In the lab, bulk OsP4 (r, CdP4 type, P21/c) shows a band gap of 0.4 eV (powder, 300 to 500 K, thermal gap, twice the resistivity activation energy, resistivity vs temperature). With HISS, we obtain for α-OsP4(010) (18.7 Å slab) a theoretical band gap of 1.27 eV.
With HSE, we obtain for Hf2TiVN4 in R-3m, No. 166 a theoretical band gap of 0.00 eV.
Calculations on LaIrZn(100) in Pnma, No. 62 (10.6 Å slab) with HSE yield a theoretical band gap of 0.00 eV.
With HSE, we obtain for Ta3Nb2C5 in Immm, No. 71 a theoretical band gap of 0.00 eV.
With HSE, we obtain for HgZn4Se4Te in Cm a theoretical band gap of 0.26 eV.
Calculations on FeCoPd2AsP in I212121 with HSE yield a theoretical band gap of 0.00 eV.
Calculations on HgZnTe2(110) in I-42d, No. 122 (8.9 Å slab) with HSE yield a theoretical band gap of 1.85 eV.
With r²SCAN, we obtain for SrCa3Sn2O8 in Amm2, No. 38 a theoretical band gap of 3.61 eV.
Calculations on a (110)-cut slab of CoPtCuAl5 (thickness of about 8 Å, with substitution of the outermost Al by In) with HSE yield a theoretical band gap of 0.00 eV.
Calculations on a 2D slab of TaSn2SSe5 in Cm, No. 8 (thickness 1 layer) with HSE06+D3(BJ) yield a theoretical band gap of 0.00 eV.
Calculations on Sc5Se4S(010) in Immm, No. 71 (10.7 Å slab) with HSE12s yield a theoretical band gap of 0.00 eV.
Calculations on the (100) surface of HfCoGe in Pnma (12.8 Å film) with r²SCAN yield a theoretical band gap of 0.00 eV.
With HSE, we obtain for HfZrTi2N4(110) in P4mm, No. 99 (8.8 Å slab) a theoretical band gap of 0.00 eV.
With HSE, we obtain for Zr6PdIn(100) in I4/mmm, No. 139 (11.0 Å slab) a theoretical band gap of 0.00 eV.
Calculations on InSnSb in P3m1 with HISS+SOC yield a theoretical band gap of 0.00 eV.
Calculations on a (100)-cut slab of Ca4Sb2N (~10 Å thick, indexed on the ordered crystal's axes) with mBEEF yield a theoretical band gap of 0.00 eV.
Calculations on the (100) surface of Cd4AsSe2I in I-42m (9.3 Å film) with HSE yield a theoretical band gap of 1.89 eV.
Calculations on SiGe3S4 in Cm, No. 8 with HISS yield a theoretical band gap of 0.92 eV.
Calculations on PuNiC2(010) in Amm2, No. 38 (6.8 Å slab) with PBEsol+SOC yield a theoretical band gap of 0.00 eV.
With r²SCAN, we obtain for the (100) surface of Ti5Si in Cmmm (3.9 Å film) a theoretical band gap of 0.00 eV.
With v2-sregTM, we obtain for a (001)-cut slab of ThC (around 8 Å in thickness) a theoretical band gap of 0.00 eV.
With HSE, we obtain for La3RuTe(010) in C2/m, No. 12 (6.5 Å slab) a theoretical band gap of 0.00 eV.
Calculations on Sc2S2Te in Immm with HSE yield a theoretical band gap of 1.62 eV.
With r²SCAN+rVV10, we obtain for InAlSe2(010) in C2/c, No. 15 (12.1 Å slab) a theoretical band gap of 0.48 eV.